Simulation summary

| Formula | Space group | Case | Method | Result |
|---|---|---|---|---|
| InGaSe3 | C2/m | - | GGA-PBE | mean atomic volume 26 Å3/atom |
| CuPt-ordered In2AsSb | - | - | SevenNet-l3i5 (machine-learned potential) | relative energy vs. the P4mm polymorph -163.7 meV per atom |
| KMnSb | P4/nmm | - | PBE+U | magnetic moment per atom 0.0 μB per atom |
| W2Mo2S7Se | Cm | uniaxial strain ε = -0.5% along [001] | PBE+D3(BJ) | E_strain 0.353 meV per atom; σ_uniaxial (tensile > 0) -1.124 GPa |